compound	symmetry	system	functional	remark	result
amorphous GaZnO_x (Ga/Zn = 1/2)	-	O atom (bonded to 1 Ga and 3 Zn; 3.43 Å from the defect) at interstitial H (charge -1; as H on metal; nearest metals Zn at 1.6 Å, Ga at 2.9 Å, Zn at 3.0 Å, Zn at 3.2 Å and Ga at 3.4 Å)	HSE06 on r2SCAN geometries	such values missed their lab check; a learned potential made the glass; usually not the lowest form at this charge	nuclear quadrupole coupling constant C_Q of ¹⁷O 3.11 MHz
surface reaction Al(CH3)3I* + ZrI3* → Al(CH3)2I* + Zr(CH3)I3* on Al-terminated D0_23-ZrAl3(110)	-	-	harmonic transition-state theory on RPBE//rev-vdW-DF2	the saddle is only one stage's, and another may be higher; the barrier may be too low, as DFT didn't follow the whole path; DFT didn't follow the whole path	log10(k_rev/s⁻¹) at 300 °C, per site at unit coverages 5.3
CH2OH adsorbed on Ru(10-15) precovered with 0.6 cymene per nm²	-	1.69 nm² cell, cymene: p-cymene	rev-vdW-DF2	this method missed its lab check on clean surfaces; the search may have missed a lower arrangement of the layer	formation energy relative to CH4(g), H2O(g) and H2(g) 0.35 eV
P on Si's site with added H near the interface of nitrided SiO2 on the polar faces of 4H-SiC	-	0.7 Å into the 4H-SiC from interface 1, the Si face, (0001), of 4H-SiC against nitrided SiO2	HISS	one site in one model; a metastable level in HSE06; its depth differs with its charge; the same calculation in HSE06 missed its lab check	(+2/+1) charge transition level above the VBM of 4H-SiC 2.35 eV; (+1/0) charge transition level above the VBM of 4H-SiC 0.36 eV
gallium phosphide	No. 216	pure shear stress on the (111) plane in the [1-10] direction	RPBE	-	true shear stress τ at γ = 21% 7.15 GPa; true shear stress τ at γ = 24.5% 7.76 GPa; true shear stress τ at γ = 28% 8.10 GPa; true shear stress τ at γ = 31.5% 8.13 GPa; true shear stress τ at γ = 35% 7.97 GPa
niobium disilicide	No. 180	Ni diffusion by exchange with a vacancy, Si-site substitutional–vacancy pair, vacancy also on the Si site	RPBE on r2SCAN geometries	the same calculation in r2SCAN missed its lab check	activation energy for diffusion with a frozen-in vacancy concentration 0.72 eV
hydroxylated wurtzite ZnO(0001), with 5.6 bridging OH per nm²	-	surface Zn atom (bonded to 3 O, and to N of the adsorbate; 1.1 Å below the adsorbate-free surface's top heavy atom) beside the adsorbed product of the step O-H* + Ga(NMe2)3 → O-Ga(NMe2)2* + HNMe2, coverage 0.92 per nm²	r2SCAN+rVV10	the slab has an unscreened polarization field; the product may have lower forms	min. Zn-O bond distance 1.96 angstrom; distance from Zn to its farthest bonded O neighbor 2.04 angstrom; interatomic distance of the Zn-N bond (substrate to adsorbate) 2.03 angstrom
cubic yttrium oxide	-	(Si(Y)–Si(Y)) defect complex, charge +2, C1 symmetry, atom: one of the defect's two Si, with 4 O as neighbours	DFT (r2SCAN)	-	on-site IFC along the stiffest principal axis (rest of the lattice fixed) 37.4 eV/Å²; second-largest eigenvalue of the single-atom Hessian (all other atoms frozen) 36.4 eV/Å²; minimum principal value of the onsite force-constant tensor Φii (all other atoms clamped) 32.0 eV/Å²
GaAs (space group F-43m) doped with Hg to 1.4×10²¹ cm⁻³ (6.25% substitution of Ga)	-	neutral dopants in a periodic supercell, undoped r2SCAN lattice parameters, without SOC	DFT (r2SCAN)	not checked against measurements; the mass is rough, as the band is strongly mixed	v_doped/v_undoped (band velocity at the Fermi surface, supercell folding corrected) 0.97
the aqueous cleavage of the Al-O bond of Al(OH)F(H2O)-OAl(OH)2(H2O) (a cluster model of Al2O3) by HF2⁻	-	3 further explicit waters, etchant at 1 mol/L, a path on which the metal first binds the new group	r2SCAN-D4/SMD//B3LYP-D4	this method missed its lab check; includes the metal's uptake of water; the metal may hold too few waters; forms with a further bridge, which can be much lower, were left out	G_rel of the reactant complex (RC) at 25 °C, with the infinitely separated reactants set to zero -37.9 kJ/mol; free energy of the Al–F bond-forming transition state TS1 relative to the isolated reactants at 25 °C -14.9 kJ/mol
amorphous Si2N2O with 1.7 NH2, 3.4 OH and 3.4 NH per nm², after adsorbing 5.1 HCl per nm²	-	1.18 nm² cell	rev-vdW-DF2//r2SCAN+rVV10	a rebuilt layer, which a real surface needn't reach; one patch of a glass that a learned potential made; the starting surface has a lower form	modification-induced vacuum level shift, measured against the potential deep inside the slab 1.03 eV
hydroxylated α-cristobalite SiO2(101) (single silanols, 4.9 OH/nm²)	-	reaction O-H* + Al(OiPr)3 → O-Al(OiPr)2* + iPrOH (first ligand exchange), lateral cell size 1.63 nm²	transition-state theory on HSE06-D3(BJ)//r2SCAN+rVV10	r2SCAN+rVV10 missed its lab check on barriers; the products lie above the transition state	log_10 k(100 °C) for barrier crossing by the adsorbed reactant (k in s⁻¹) 11.2; log_10 k(200 °C) for barrier crossing by the adsorbed reactant (k in s⁻¹) 11.4; log_10 k(300 °C) for barrier crossing by the adsorbed reactant (k in s⁻¹) 11.6; log_10 k(400 °C) for barrier crossing by the adsorbed reactant (k in s⁻¹) 11.7